a mean-field microkinetic model on optB88-vdW//rev-vdW-DF2 (worse than guessing on published processes) gives thermal ALD of NiSi on Ni/Si-terminated NiSi(010) (axes b < a < c) from Ni(CH2CHCH2)Cp, then SiH3N(CH3)2 (doses: 10 Pa for 2 s then 100 Pa for 10 s, with 5 s purges) (remark: this model missed its lab check; growth from the precursor alone may be false; the precursor already loosens a ligand as it lands; the model has no sink for the precursor's carbon, so any that stays limits growth; saturation is unsure, as dense layers rebuild the surface; self-limited growth, off the film's composition, with solid SiC favoured; not yet steady) a net Ni atom uptake per ALD cycle at 100 °C of 6.2 atoms/nm² and a net Si atom uptake per ALD cycle at 100 °C of 12 atoms/nm².
a mean-field microkinetic model on rev-vdW-DF2 (worse than guessing on published processes) predicts that Ni thermal ALD on Ni(111) with Ni(CH2CHCH2)2 as the precursor and (CH3)3CNH2 as the co-reactant (doses: 10 Pa for 2 s then 100 Pa for 10 s, with 5 s purges) (remark: this model missed its lab check; the model has no sink for the precursor's carbon, so any that stays limits growth; no growth of Ni, with solid C favoured; that may be false, as this functional puts deposition too far uphill) has a net Ni atom uptake per ALD cycle at 100 °C of 0.00 atoms/nm² and a net Ni atom uptake per ALD cycle at 200 °C of 0.00 atoms/nm².